Computed values

CaMgSe2 in P4/mmm by PET-MAD-S 1.6 (machine-learned potential) => formation energy -1.8 eV/atom
TaIn2F8 in C2/m by LDA (remark: doubtful: it includes the strain energy of another functional's geometry) => formation energy -2.8 eV/atom
Cs3LaSc2S6 in Cm by LDA => formation energy -1.9 eV/atom
ordered ScTiSi0.25Ge0.75 in I4mm by GGA-PBEsol => formation energy -0.8 eV/atom